oxygen vacancy (V_O) in amorphous indium gallium zinc oxide with In:Ga:Zn = 5:1:6, 162-atom sample no. 2, Fermi level at the conduction band minimum, against ½O2 by DD-PBE0 (remark: a learned potential made the glass; not checked against measurements) → defect formation energy at the lowest-energy site, q = 0 2.20 eV
interstitial H in amorphous InGaZnO4 (cooled at 3 K/ps), 168-atom sample no. 5, Fermi level at the conduction band minimum, against ½H2 by r²SCAN (remark: a learned potential made the glass; not checked against measurements) → defect formation energy at the lowest-energy site, q = +1 -1.04 eV, E_form at the most stable site (q = -1, hydride only for q = -1) 0.81 eV
H interstitial in amorphous In2O3, 180-atom sample no. 3, Fermi level at the conduction band minimum, against ½H2 by r²SCAN (remark: a learned potential made the glass; not checked against measurements; the trap may ionise in a larger cell; includes a lasting rearrangement of the glass) → lowest formation energy over all sites for a hydroxyl next to two trapped electrons at charge -1 -0.27 eV
H_i in a-In-Zn-O (In:Zn = 2:1), 168-atom sample no. 7, Fermi level at the conduction band minimum, against ½H2 by r²SCAN (remark: a learned potential made the glass; not checked against measurements; the trap may ionise in a larger cell; includes a lasting rearrangement of the glass) → lowest formation energy over all sites for a hydroxyl next to two trapped electrons at charge -1 0.55 eV
interstitial H in amorphous In-Ga-Zn-O with an In:Ga:Zn atomic ratio of 2:1:2, 161-atom sample no. 7, Fermi level at the conduction band minimum, against ½H2 by HSE (remark: a learned potential made the glass; not checked against measurements; includes a lasting rearrangement of the glass) → lowest formation energy over all sites for a hydroxyl next to two trapped electrons at charge -1 -0.24 eV
H_i in a-In-Zn-O (In:Zn = 1:1), 162-atom sample no. 5, Fermi level at the conduction band minimum, against ½H2 by HSE (remark: a learned potential made the glass; not checked against measurements; the trap may ionise in a larger cell) → lowest formation energy over all sites for a hydroxyl next to two trapped electrons at charge -1 0.39 eV
H_i in a-In-Zn-O (In:Zn = 1:3), 153-atom sample no. 6, Fermi level at the conduction band minimum, against ½H2 by DD-PBE0 (remark: a learned potential made the glass; not checked against measurements; includes a lasting rearrangement of the glass) → lowest formation energy over all sites for a hydroxyl next to two trapped electrons at charge -1 0.62 eV
H_i in a-Ga-Zn-O (Ga:Zn = 1:1), 162-atom sample no. 2, Fermi level at the conduction band minimum, against ½H2 by r²SCAN (remark: a learned potential made the glass; not checked against measurements; corrected for the glass's own relaxation) → defect formation energy at the lowest-energy site, q = +1 -0.64 eV
interstitial H in amorphous In-Ga-Zn-O with an In:Ga:Zn atomic ratio of 2:2:1, 168-atom sample no. 6, Fermi level at the conduction band minimum, against ½H2 by HISS (remark: a learned potential made the glass; not checked against measurements; includes a lasting rearrangement of the glass) → lowest formation energy over all sites for a hydroxyl next to two trapped electrons at charge -1 -0.13 eV
interstitial H in amorphous In-Ga-Zn-O with an In:Ga:Zn atomic ratio of 3:2:1, 174-atom sample no. 5, Fermi level at the conduction band minimum, against ½H2 by HSE (remark: a learned potential made the glass; not checked against measurements; includes a lasting rearrangement of the glass) → lowest formation energy over all sites for a hydroxyl next to two trapped electrons at charge -1 0.15 eV
O-site vacancy in 2:1 Ga:Zn amorphous oxide (cation atomic ratio), 168-atom sample no. 6, Fermi level at the conduction band minimum, against ½O2 by HISS (remark: a learned potential made the glass; not checked against measurements; corrected for the glass's own relaxation) → defect formation energy at the lowest-energy site, q = 0 2.94 eV
O-site vacancy in 1:2 In:Zn amorphous oxide (cation atomic ratio), 156-atom sample no. 3, Fermi level at the conduction band minimum, against ½O2 by HISS (remark: a learned potential made the glass; not checked against measurements) → defect formation energy at the lowest-energy site, q = +2 2.20 eV, defect formation energy at the lowest-energy site, q = 0 1.99 eV
O-site vacancy in 1:5 Ga:Zn amorphous oxide (cation atomic ratio), 150-atom sample no. 7, Fermi level at the conduction band minimum, against ½O2 by HISS (remark: a learned potential made the glass; not checked against measurements; corrected for the glass's own relaxation) → defect formation energy at the lowest-energy site, q = +2 3.24 eV
O-site vacancy in 1:5 In:Ga amorphous oxide (cation atomic ratio), 180-atom sample no. 6, Fermi level at the conduction band minimum, against ½O2 by HSE (remark: a learned potential made the glass; not checked against measurements; corrected for the glass's own relaxation) → defect formation energy at the lowest-energy site, q = +2 2.77 eV
H_i in a-In-Ga-O (In:Ga = 3:1), 180-atom sample no. 8, Fermi level at the conduction band minimum, against ½H2 by DD-PBE0 (remark: a learned potential made the glass; not checked against measurements; includes a lasting rearrangement of the glass) → lowest formation energy over all sites for a hydroxyl next to two trapped electrons at charge -1 -0.26 eV
H_i in a-In-Ga-O (In:Ga = 1:1), 180-atom sample no. 4, Fermi level at the conduction band minimum, against ½H2 by DD-PBE0 (remark: a learned potential made the glass; not checked against measurements) → defect formation energy at the lowest-energy site, q = +1 -0.78 eV, E_form at the most stable site (q = -1, hydride only for q = -1) 0.18 eV